[PBEsol on HSE06 geometries] wurtzite AlN (P63mc), S on the N site paired with Ti on the Al site, charge 0, spin 1, about C3v symmetry, nucleus: Al with 4 N at 1.84 to 1.91 Å, 3.19 Å from the atom with the most spin, mean of 6 alike: e²qQ/h of ²⁷Al = -3.73 MHz, net spin within the atom's Voronoi cell = 0.015 electrons
[HSE06] α-Al2O3, Se on the O site, charge +1, spin 1/2, about C2 symmetry, nucleus: Al with 5 O at 1.76 to 2.12 Å and 1 Se at 2.33 Å, 2.33 Å from the atom with the most spin, mean of 2 alike (remark: this charge is never the stable one): e²qQ/h of ²⁷Al = -9.18 MHz, asymmetry parameter η = 0.67, net spin within the atom's Voronoi cell = 0.023 electrons, spin-up minus spin-down s occupation in the atom's PAW sphere = 0.001 electrons, spin-up minus spin-down p occupation in the atom's PAW sphere = 0.005 electrons, d-orbital spin population in the atom's PAW sphere = 0.004 electrons
[PBEsol on HSE06 geometries] 4H-SiC (P63mc), Al on the Si site paired with Si on the C site, 4H polytype, charge 0, spin 1/2, on the quasi-cubic site of C and the quasi-cubic site of Si, about C3v symmetry, nucleus: Al with 3 C at 1.93 Å and 1 Si at 2.36 Å, part of the defect, 2.36 Å from the atom with the most spin: e²qQ/h of ²⁷Al = 17.7 MHz, net spin within the atom's Voronoi cell = 0.106 electrons
[PBEsol on HSE06 geometries] monoclinic ZrO2 (P21/c), Al on the Zr site paired with a H interstitial, charge -1, spin 1/2, about C1 symmetry, nucleus: Al with 6 O at 1.88 to 2.10 Å, part of the defect, 4.25 Å from the atom with the most spin (remark: this charge is never the stable one): e²qQ/h of ²⁷Al = 5.54 MHz, net spin within the atom's Voronoi cell = 0.000 electrons
[PBEsol on HSE06 geometries] ordered Hf0.5Zr0.5O2 (Pc), Al on the Zr site paired with W on the Hf site, polar orthorhombic phase, Hf and Zr in alternate (001) planes, charge -1, spin 1, about C1 symmetry, nucleus: Al with 6 O at 1.89 to 2.08 Å, part of the defect, 3.19 Å from the atom with the most spin: e²qQ/h of ²⁷Al = 2.51 MHz, net spin within the atom's Voronoi cell = 0.006 electrons
[r2SCAN on HSE06 geometries] C (Fd-3m), Al substitutional paired with an O substitutional, charge -2, spin 1/2, about C1 symmetry, nucleus: Al with 1 O at 1.64 Å and 4 C at 1.81 to 2.21 Å, part of the defect, 2.5 Å from the atom with the most spin: e²qQ/h of ²⁷Al = -14.2 MHz, net spin within the atom's Voronoi cell = 0.006 electrons
[HSE06] hexagonal GaN, Al on the Ga site paired with Mn on the Ga site, charge 0, spin 2, about Cs symmetry, nucleus: Al with 4 N at 1.87 to 1.90 Å, part of the defect, 3.2 Å from the atom with the most spin: e²qQ/h of ²⁷Al = 0.52 MHz, net spin within the atom's Voronoi cell = 0.008 electrons, spin-up minus spin-down s occupation in the atom's PAW sphere = 0.001 electrons, spin-up minus spin-down p occupation in the atom's PAW sphere = 0.002 electrons, d-orbital spin population in the atom's PAW sphere = 0.002 electrons